DFT (r2SCAN) run on amorphous mixed oxide of indium, gallium and zinc in the atomic proportions 1:3:6, H atom (neighbours Ga at 1.56 Å (which has 3 O), Zn at 1.98 Å (4 O); nearest O at 2.17 and 2.59 Å) at an O vacancy holding one H (charge 0; as H on metal; the missing O was bonded to 1 In, 2 Ga and 1 Zn; nearest metals Zn at 1.7 Å, Ga at 1.9 Å, Ga at 2.3 Å, In at 2.7 Å and Ga at 3.2 Å) (remark: a learned potential made the glass; it may ionize in a larger cell; this form is never the stable one in HSE06) finished: s-orbital spin population in the atom's PAW sphere = 0.003 electrons
DFT (PBEsol) run on C atom replacing Si at the coincident-lattice interface between orthorhombic Pnma NiSi(010) and TaN(0001) of WC structure type with Ta termination, Γ = 1/1.42 atoms/nm², 5:19 interface supercell, twisted by 7.4°, TaN lattice strained 3.5% and -3% (remark: the same calculation in r2SCAN missed its lab check; an idealized interface, with no sites tried inside the TaN; the conductor would break within itself first) finished: ΔW_sep per solute atom (Rice-Wang), solute on the NiSi fracture surface, negative for embrittlement = 0.23 eV
PBEsol on HSE06 geometries run on theta-aluminum(III) oxide [C2/m], complex formed by Al-site Mg and H at an interstitial site (Mg_Al–H_i), charge +1, spin 1/2, on the Al site with 6 O at a mean 1.93 Å, about C1 symmetry, nucleus: Mg with 6 O at 1.94 to 2.17 Å, part of the defect, 2.11 Å from the atom with the most spin (remark: HSE06, which gave the structure, may spread the hole too far) finished: ²⁵Mg quadrupolar coupling constant CQ = -9.21 MHz, atomic spin population (Voronoi partitioning) = -0.002 electrons
transition-state theory on HSE06-D3(BJ)//r2SCAN+rVV10 run on Ge(100)-2×1 with both atoms of every dimer capped by a single H, reaction Ge-H* + ZrCl4 → Ge-ZrCl3* + HCl (ligand exchange on a hydrogen-ended surface), 1.28 nm² supercell (remark: not checked against measurements; the products lie above the transition state) finished: log₁₀ of the first-order rate constant for reaction from the adsorbed state, in s⁻¹, at 300 °C = 1.1, log₁₀ of the first-order rate constant for reaction from the adsorbed state, in s⁻¹, at 400 °C = 2.9
hybrid DFT (HSE06) run on hafnium zirconate [P2_1], Zr-site Mn (Mn_Zr), ordered phase of the alloy (remark: less sure for a partly filled d or f shell; a charge may not be stable; the carriers may be the host's own; the host's gap may be too narrow; this method missed its lab check) finished: E(2+/+) - E_VBM = 0.27 eV, E_CBM - E(2+/+) = 5.47 eV
r2SCAN on r2SCAN+rVV10 geometries run on non-crystalline GeO2, one H2 molecule, at one cell's bottleneck, in a ring of 8 Ge and 8 O atoms, centred 2.21 Å from the nearest atom of the undisturbed glass, closest contact H to O 2.07 Å (remark: not checked against measurements; a learned potential made the glass) finished: energy barrier for permeation from the gas phase to the highest saddle point on the most favourable path through the glass = 0.31 eV, diffusion activation energy ED (maximum along the most favourable pathway through the glass, measured from the most stable site) = 0.36 eV
hybrid DFT (HSE06) run on Si2N2O [Cmc21], F on O's site next to P on Si's site, charge +1, spin 1/2, about C1 symmetry, nucleus: P with 3 N at 1.64 to 1.65 Å, part of the defect and with the most spin (remark: the isotropic part lacks core polarization) finished: A_iso(³¹P) = 1827 MHz, ³¹P anisotropic hyperfine coupling constant b (A∥ = a + 2b) = 180 MHz
r2SCAN+rVV10 on rev-vdW-DF2 geometries run on bare wurtzite ZnO(10-10), ordered monolayer of the phosphonic acid C10H6F17O3P (R-PO(OH)2 → RPO3H* + H*, R = 1H,1H,2H,2H-perfluorodecyl, H* on a surface anion) (remark: this kind of calculation missed its lab check) finished: grafting density giving the lowest per-molecule energy (of 1.99, 2.39 and 2.98) = 2.98 molecules/nm²
DD-PBE0 on HSE06 geometries run on w-aluminium nitride, complex formed by Al-site Si and Al-site Zr (Si_Al–Zr_Al), charge 0, spin 1, about C1 symmetry, nucleus: Si with 4 N at 1.71 to 1.79 Å, part of the defect, 3.2 Å from the atom with the most spin (remark: the isotropic part lacks core polarization) finished: ²⁹Si a_iso = -22.9 MHz, b(²⁹Si) (A∥ = a + 2b) = 0.83 MHz
HSE06 on r2SCAN+rVV10 geometries run on Sn-substituted Pbca ZrO2 (antipolar orthorhombic), Sn/(all cations) = 6.25%, coherent with the (111) plane of the polar phase at +2% biaxial strain, in its own most stable orientation, one SQS supercell (Zr30Sn2O64) (remark: not checked against measurements) finished: highest occupied state relative to that of the polar Pca2_1 film (anion alignment) = -0.04 eV, conduction band minimum relative to that of the polar Pca21 film (aligned at the anions) = -0.33 eV
r2SCAN+rVV10 on rev-vdW-DF2 geometries run on bare RuAl(110), ordered monolayer of the carboxylic acid C12H24O3 (R-COOH → RCOO* + ½ H2, R = 11-hydroxyundecyl) (remark: this kind of calculation missed its lab check; r2SCAN+rVV10's magnetism here may be an artefact) finished: grafting density giving the lowest per-molecule energy (of 3.19, 3.99 and 5.32) = 5.32 molecules/nm²
HSE06 on r2SCAN geometries run on amorphous oxide of Ga and Zn in the atomic ratio 5:1, O atom (bonded to 3 Ga at 1.79 to 1.93 Å), quenched sample no. 6, free of defects (remark: such values missed their lab check; a learned potential made the glass) finished: C_Q(¹⁷O) = 4.77 MHz
r2SCAN with HSE06 band edges + a polaron self-interaction correction run on silicon carbodiimide nitride [Aea2], C-site Sb (Sb_C), growth conditions Δμ_Sb = 0 eV and Δμ_C = 0 eV, measured from the elemental solids or gases (remark: the host itself is unstable; the chemical potentials are unsure; not converged with the cell's size; not checked against measurements) finished: charge-state 0 formation energy (EF at the VB maximum) = 3.50 eV
DFT (r2SCAN) run on molybdenum monophosphide [P-6m2], Zn diffusion via vacancies, occupying the P lattice site, associated with a missing P atom (remark: not checked against measurements) finished: solute–vacancy binding energy (positive = attractive) = -0.01 eV
hybrid DFT (HSE06) run on B-Nb2O5 [C2/c], Pt on Nb's site (remark: spin-orbit coupling matters here, and is left out; less sure for a partly filled d or f shell; a lower state may be missing; a charge may not be stable; the host's gap is unsure) finished: E(−/2−) - E_VBM = 3.51 eV, E_CBM - E(−/2−) = 0.57 eV, E(2−/3−) - E_VBM = 3.58 eV, E_CBM - E(2−/3−) = 0.50 eV
harmonic transition-state theory on RPBE//rev-vdW-DF2 run on the reaction CNH2* → CNH* + H* on Si-terminated Mo5Si3(110) finished: log10(kf/s⁻¹) at 200 °C = -4.2, log10(kf/s⁻¹) at 300 °C = -1.3, log10(kf/s⁻¹) at 400 °C = 0.8, log10 kb (s⁻¹ per site, unit coverages) at 300 °C = 2.3